Calculated properties

Crystal; Space group; System; Functional; Remark; Net spin on the atom (in its Voronoi cell) [electrons]
4H-SiC; P63mc; interstitial Ir, 4H polytype, charge 0, spin 1/2, about C1 symmetry, nucleus: Ir with 3 C at 1.93 to 2.15 Å and 5 Si at 2.14 to 2.60 Å, part of the defect, 1.93 Å from the atom with the most spin; r²SCAN on HSE06 geometries; -; 0.238
monoclinic hafnium(IV) oxide; -; indium atom occupying a hafnium lattice site complexed with a copper interstitial defect, charge -1, spin 1/2, about C1 symmetry, nucleus: Cu with 3 O at 1.96 to 2.27 Å, 1 In at 2.58 Å and 3 Hf at 2.58 to 2.76 Å, part of the defect and with the most spin; PBEsol on HSE06 geometries; this charge is never the stable one; 0.255